{"compound": "Ag2CdSiSe4", "space_group": "I-42m", "system": "Sr on Ag's site, in the growth that favours it most", "method": "r2SCAN+rVV10 with HSE06 band edges", "formation energy (EF = Eg/2) [eV]": 1.32}
{"compound": "CaLu2O4", "space_group": "Pnma", "system": "Zr on Lu's site, site 4c at 0.08 0.25 0.89, in the growth that favours it most", "method": "r2SCAN with HSE06 band edges", "remark": "further charges may be stable", "defect formation energy of the +1 charge state for EF at the valence band edge [eV]": -4.25, "defect formation energy of the 0 charge state for EF at the valence band edge [eV]": 0.48, "defect formation energy of the -1 charge state for EF at the valence band edge [eV]": 5.91}
{"compound": "aluminum nitride (AlN)", "system": "C_N", "method": "DFT-HSE06", "(+/0) CTL above the VBM [eV]": 0.71, "(+/0) CTL below the CBM [eV]": 4.89, "(0/-) CTL above the VBM [eV]": 1.69, "(0/-) CTL below the CBM [eV]": 3.91}
{"compound": "C₃N₃RuSr₃", "space_group": "No. 176", "system": "(112̄0) facet, N-terminated, with Sr (out of SrC), N, C (out of SrC), Sr and C beneath", "method": "DFT-r2SCAN", "vacuum work function [eV]": 2.61}
{"compound": "InGaZnO4", "space_group": "P2/m", "system": "vacancy of Zn next to a vacancy of Zn, an ordered alloy", "method": "DFT-r2SCAN", "remark": "v_Zn–v_Zn(0) can rearrange into a lower defect; v_Zn–v_Zn can rearrange into a lower defect; the host may rearrange around v_Zn(+1); a lower state of v_Zn(+1) may be missing", "binding energy (V_Zn[-] + V_Zn[+] ⇌ (V_Zn–V_Zn)[0], positive = bound) [eV]": 1.50}
{"compound": "Sr4Cu3Mn2O4S4", "space_group": "Ibam", "system": "(001) surface, ending in half a plane of Cu over 2 S", "method": "DFT-r2SCAN", "mean tensile surface stress (τ11 + τ22)/2 [N/m]": -0.5}
{"compound": "chalcopyrite silver indium telluride", "system": "(101) facet, Te-terminated, with In, Te and In beneath, from the bulk band edges", "method": "DFT-HSE06", "ionization energy [eV]": 5.46}
{"compound": "BaGeSiS4", "space_group": "P21/m", "system": "(001) surface, ending in 2 S over BaGeSi, from the bulk band edges", "method": "r2SCAN+rVV10", "ionization energy [eV]": 5.64}
{"compound": "Zn0.875Pt0.125O", "space_group": "P63mc", "system": "random alloy", "method": "DFT-r2SCAN", "remark": "The cell didn't keep the structure that is given, since its atoms moved up to 1.1 Å from their sites, so its values are those of a distorted form", "site-averaged size of the atomic-sphere spin moment on platinum [Bohr magnetons]": 0.19}
{"compound": "HgTe₃Zn₂", "space_group": "No. 9", "system": "V_Zn, site 4a at 0.0 0.25 0.5, in the growth that favours it most", "method": "r2SCAN+rVV10 with HSE06 band edges", "defect formation energy of the +2 charge state for EF at the valence band edge [eV]": 1.83, "defect formation energy of the 0 charge state for EF at the valence band edge [eV]": 1.76, "defect formation energy of the -1 charge state for EF at the valence band edge [eV]": 1.79, "defect formation energy of the -2 charge state for EF at the valence band edge [eV]": 1.90}
{"compound": "F₂O₃Te₂", "space_group": "No. 2", "system": "V_Te, site 2i at 0.12 0.4 0.22", "method": "r2SCAN+rVV10 with HSE06 band edges", "number of singly occupied orbitals in the +2 charge state": 0.00, "number of singly occupied orbitals in the 0 charge state": 2, "number of singly occupied orbitals in the -3 charge state": 1, "number of singly occupied orbitals in the -4 charge state": 0.00}
{"compound": "Mg₄N₁₂P₆Se", "space_group": "No. 217", "system": "(211) facet, terminated by a half layer of N, with 2 P beneath", "method": "DFT-r2SCAN", "vacuum work function [eV]": 6.34}